We ran r2SCAN on r2SCAN+rVV10 geometries on a surface Hf atom (bonded to 6 O, and to Br of the adsorbate; 1.9 Å below the adsorbate-free surface's top heavy atom) beside reacted HBr (split into Br (on Hf) and H (on O)) on hydroxylated monoclinic (-111) HfO2 with surface densities of 2.3 × 10¹⁴ cm⁻² terminal OH, 2.3 × 10¹⁴ cm⁻² bridging OH and 2.3 × 10¹⁴ cm⁻² H2O (at a coverage of 0.76/nm²) (remark: other products may be lower) and found that its ground-state QTAIM charge of Hf is 2.63 e and its net Bader charge of the core-ionized hafnium atom, core-hole charge included is 2.73 e.